Simulation summary

When gaseous InMe2(iBu) (name: isobutyldimethylindium) is calculated with binary-encounter-Bethe (BEB) theory on G0W0 levels//ωB97X-D3(BJ) (remark: not checked against measurements), the electron-impact ionization rate coefficient (Maxwellian electrons, kT = 2 eV) is 6.8e-16 m³/s, the electron-impact ionization rate coefficient (Maxwellian electrons, kT = 3 eV) is 5.2e-15 m³/s, the electron-impact ionization rate coefficient (Maxwellian electrons, kT = 5 eV) is 3.3e-14 m³/s and the electron-impact ionization rate coefficient (Maxwellian electrons, kT = 10 eV) is 1.7e-13 m³/s. When H* on Rh(111) in the presence of 2.5 adsorbed MeCp per nm² (surface cell area 1.57 nm²) is calculated with rev-vdW-DF2 (remark: this method missed its lab check on clean surfaces; the clean surface's cell may differ in width), the change in adsorption energy from the clean surface (positive if weaker) is 0.11 eV. We ran DD-PBE0 on r²SCAN geometries on Ir_i in amorphous GeSe (in charge state +3, E<sub>F</sub> = (E<sub>VBM</sub> + E<sub>CBM</sub>)/2, averaged over the most favourable site per cell) (remark: not checked against measurements; a learned potential made the glass) and found that its solution energy (against a free Ir atom) is -6.82 eV. When the reaction Y* + TiF4(g) → [1 Ti in Y's place, with 1 F adsorbed]* + YF3(g) at a top Y atom (originally bonded to 5 O) on pristine bixbyite Y<sub>2</sub>O<sub>3</sub>(111) surface (1.94 nm² surface cell) is calculated with r²SCAN+rVV10 (remark: not checked against measurements), the reaction energy of the conversion is -0.49 eV. When a Ga atom (bonded to 4 O; 3.68 Å from the defect) at an O vacancy holding one H (charge -1; as H on metal; the missing O was bonded to 1 In, 1 Ga and 1 Zn; nearest metals Zn at 1.7 Å, Ga at 1.9 Å, In at 2.6 Å, Ga at 3.0 Å and Ga at 3.4 Å) in amorphous phase of In-Ga-Zn-O with 1:2:1 cation stoichiometry is calculated with HSE06 on r²SCAN geometries (remark: such values missed their lab check; a learned potential made the glass; it may ionize in a larger cell; metals trap two of the electrons, and in HSE06 such forms are almost never as stable as charge +1), the quadrupole coupling C_Q of ⁷¹Ga is 16.5 MHz. When a Si vacancy near the interface of Si2N2O on Si(001) (7.8 Å into the Si from interface 1, at a site bonded to 4 Si) is calculated with HSE06 (remark: one site in one model; one charge is only metastable; a nearby site is lower; a lower state of another sort isn't counted; this method missed its lab check), the transition level above valence band of Si (+2/+1) is -0.09 eV, the transition level below conduction band of Si (+2/+1) is 1.22 eV, the transition level above valence band of amorphous Si2N2O (+2/+1) is 1.39 eV and the transition level below conduction band of amorphous Si2N2O (+2/+1) is 3.62 eV. When a Ga atom (bonded to 3 N at 1.88 to 1.89 Å; 0.0 Å from the defect's centre; 1.1 Å into the Al0.25Ga0.75N from the interface at the metal face (0001) of Al0.25Ga0.75N) at a Ga dangling bond (backed by three N) (charge +1; 1.1 Å into the Al0.25Ga0.75N from the interface at the metal face (0001) of Al0.25Ga0.75N) in a stack of Si<sub>3</sub>N<sub>4</sub>/Al<sub>0.25</sub>Ga<sub>0.75</sub>N (polar faces) is calculated with r²SCAN ΔSCF on HSE06 geometries (remark: atoms' shifts narrowly missed their lab check; one small model of the interface), the core-level Ga 2p binding-energy shift (relative to the same atom without the defect) is 1.33 eV. When a near-interface O vacancy with added NH, for a-HfO<sub>2</sub> on a-In<sub>2</sub>O<sub>3</sub> (depth in a-HfO<sub>2</sub> = 5.4 Å, relative to interface 1) is calculated with r²SCAN (remark: one site in one model; shallow levels aren't counted; the passivant doesn't stay bonded at the defect; includes a wider rearrangement of the stack; a more oxidized form may be more stable; its depth differs with its charge), the stable charge with the Fermi level at the VBM of amorphous In2O3 is 6 e. We ran PBEsol ΔSCF on r²SCAN+rVV10 geometries on an O atom (in C2H3O2; bonded to C, and to 2 La of the surface; accepting an H bond from O) of the adsorbed product of the step OH* + AcOH → OAc* + H2O on hydroxylated hexagonal La<sub>2</sub>O<sub>3</sub>(0001) with a surface OH concentration of 10.0 × 10¹⁴ cm⁻² (surface coverage 0.83 nm⁻²) (remark: its lab check passed, but had no case like this; one of several forms of this termination; the surface is metastable, as it has a lower form; the product may have lower forms; a little less sure, as it converged slowly) and found that its core-level O 1s binding energy (from the vacuum level of the adsorbate-free surface, calibrated to one measured line) is 535.66 eV. We ran ωB97M-V/SMD//B3LYP-D4 with no outer waters on [Ag(C<sub>3</sub>H<sub>3</sub>O<sub>4</sub>)(H<sub>2</sub>O)<sub>2</sub>] in aqueous solution (distorted T-shaped, singlet, ligand bound by 1 carboxyl O, protonated at carboxyl O; ligand, in any protonation state: malonate) and found that its HOMO energy is -9.645 eV, its LUMO energy (may be a diffuse state) is 0.403 eV, its continuum solvation energy is -134.8 kJ/mol and its dipole moment is 17.22 D. When the reaction Ge-O + NH3 → Ge-NH2 + H-O of one molecule with one Ge-O bond in GeO<sub>2</sub> in non-crystalline form (for one 1.76 Å Ge–O bond selected for low product energy, attacked Ge coordinated by 4 O, leaving O by 2 Ge, Ge–O–Ge angle 142°) is calculated with r²SCAN on r²SCAN+rVV10 geometries (remark: not checked against measurements; a learned potential made the glass), the energy of the molecule beside the bond before it reacts (relative to the free gas and the empty glass) is -0.45 eV. We ran r²SCAN on the La<sub>Hf</sub>-H<sub>i</sub> complex in zircon-type HfO<sub>4</sub>Si (q = 0) and found that its Bader charge of O (one atom 3.0 Å from the defect's centre) is -1.48 e, its Bader charge of O (one atom 3.1 Å from the defect's centre) is -1.50 e, its Bader charge of O (one atom 3.2 Å from the defect's centre) is -1.48 e, its Bader charge of O (one atom 3.3 Å from the defect's centre) is -1.50 e, its Bader charge of O (one atom 3.4 Å from the defect's centre) is -1.49 e and its Bader charge of O (one atom 3.6 Å from the defect's centre) is -1.49 e. When the band of the Ga-N stretch of NH2 bonded to Ga (4 modes per cell) at the reacting site before the step N-H* + HfCl4 → N-HfCl3* + HCl on GaN(10-10), with one NH2 on each top Ga and one H on each top N (1.0 nm² cell) is calculated with rev-vdW-DF2, the mean length of the stretching bonds is 1.904 Å. We ran ωB97M-V/C-PCM//B3LYP-D4 on the aqueous cleavage of the Si-C bond of Si(OH)3-CH2Si(OH)3 (a cluster model of SiC or SiCO) by HF2⁻ (3 further explicit waters, etchant at 1 mol/L, associative path) (remark: this method missed its lab check) and found that its Gibbs energy barrier at 25 °C (largest rise from the reactants or any minimum reached first) is 139.1 kJ/mol and its log10 of the Eyring rate per bond in s⁻¹ (25 °C, 1 mol/L of etchant) is -11.6. We ran HSE06+D3(BJ)//r²SCAN+rVV10 on a 2-atom Bi cluster on β-Si3N4(10-10) with 4.5 NH2 and 4.5 NH per nm² (lowest form found, unreacted with the surface) (remark: the same calculation in r2SCAN+rVV10 missed its lab check; may include a change of the surface itself) and found that its binding energy per atom against isolated adatoms (positive if bound) is 1.24 eV, its energy to detach one atom as an isolated adatom is 2.48 eV and its binding energy per atom against free atoms (positive if bound) is 1.75 eV. When a Zn atom (bonded to 4 O; 3.85 Å from the defect) at interstitial H (charge -1; as H on metal; nearest metals Zn at 1.6 Å, In at 1.9 Å, Ga at 2.5 Å, Ga at 3.0 Å and Ga at 3.4 Å) in amorphous phase of In-Ga-Zn-O with 1:1:2 cation stoichiometry is calculated with HSE06 on r²SCAN geometries (remark: such values missed their lab check; a learned potential made the glass; usually not the lowest form at this charge; includes a lasting rearrangement of the glass), the quadrupole coupling C_Q of ⁶⁷Zn is 21.9 MHz. We ran transition-state theory on rev-vdW-DF2 on a Sb monomer on bare RuAl(110) (remark: the same calculation in r2SCAN+rVV10 missed its lab check on barriers) and found that its rate per path of hopping in the easiest direction (25 °C) is 9.7 s⁻¹, its rate per path of hopping in the easiest direction (100 °C) is 1900 s⁻¹, its rate per path of hopping in the easiest direction (250 °C) is 740000 s⁻¹ and its rate per path of hopping in the easiest direction (400 °C) is 2.1e+07 s⁻¹. When an O atom (bonded to 3 In and 1 Zn; 2.97 Å from the defect) at interstitial H (charge -1; as a hydroxyl; nearest metals Zn at 2.5 Å, Zn at 2.6 Å, In at 2.7 Å, In at 2.8 Å and In at 2.9 Å) in a-InZnO (In:Zn = 2:1) is calculated with LAK on r²SCAN geometries (remark: such values missed their lab check; a learned potential made the glass; metals trap two of the electrons, and in HSE06 such forms are almost never as stable as charge +1; includes a lasting rearrangement of the glass; the sign means little, as η is near 1), the quadrupole coupling C_Q of ¹⁷O is -1.42 MHz. We ran RPBE on r²SCAN geometries on vacancy-mediated migration of gold in CHf (space group Fm-3m) (substitutional on the C site, paired with V_C) (remark: not checked against measurements; activation energies built on it missed their lab check) and found that its migration barrier (in all three dimensions) is 3.68 eV and its top of the highest hop in which the guest moves (above the lowest guest-vacancy pair) is 2.34 eV. We ran rev-vdW-DF2 on the step CH<sub>3</sub>CH(CH<sub>3</sub>)OH* → CH<sub>3</sub>CH(CH<sub>3</sub>)O* + H* on DMPD-precovered Ru(0001) (1.3 DMPD/nm²) (1.59 nm² cell, dmpd: 2,4-dimethylpentadienyl) (remark: this method missed its lab check on clean surfaces' barriers; any barrier to entering the layer is left out) and found that its energy of the transition state relative to the gas-phase reactant is -0.19 eV. We ran r²SCAN+rVV10 on the band of the Hf-O stretch of O bonded to Ga and Hf (mixed with the Ga-O stretch of O bonded to Ga and Hf; one mode per cell) at the reacting site after the step O-H* + HfCl4 → O-HfCl3* + HCl on a-InGaZnO<sub>4</sub> with 6.9 surface OH sites per nm² (cell area 1.2 nm²) (remark: one small patch, and a learned potential made the glass; the product may have lower forms) and found that its mean length of the stretching bonds is 1.867 Å, its Cartesian force constant between the bond's two atoms (along the bond) is 29.1 eV/Å² and its share of the named motion in the band is 55 %. When an O atom (bonded to 1 Ga and 3 Zn at 1.91 to 2.12 Å) in amorphous Ga-Zn oxide (Ga:Zn = 1:2) (defect-free, quenched sample 7) is calculated with r²SCAN with semicore states (remark: such values missed their lab check; a learned potential made the glass), the quadrupole coupling C_Q of ¹⁷O is -3.55 MHz. When the S<sub>O</sub>-S<sub>O</sub> complex in β-Ga<sub>2</sub>O<sub>3</sub> (charge +1, spin 1/2, on the O site with 3 Ga at a mean 1.91 Å and the O site with 3 Ga at a mean 1.91 Å, about Ci symmetry, nucleus: Ga with 5 O at 1.93 to 2.09 Å and 1 S at 2.36 Å, 2.36 Å from the atom with the most spin, mean of 2 alike) is calculated with DD-PBE0 on HSE06 geometries (remark: this charge is never the stable one; the isotropic part lacks core polarization), the isotropic ⁶⁹Ga hyperfine coupling a is 198 MHz and the axial ⁶⁹Ga hyperfine coupling b (A∥ = a + 2b) is 16.0 MHz. When an ordered monolayer of the alcohol C18H38O (R-OH → RO* + H*, R = octadecyl, H* on a surface anion) on clean MgO(100) (areal density 3.79 nm⁻², 1-molecule supercell) is calculated with r²SCAN+rVV10 on rev-vdW-DF2 geometries (remark: not checked against measurements; protons moved, so the layer isn't quite the equation's product), the reaction energy per molecule (from the uncoated surface and the gas, negative if favourable) is -2.20 eV.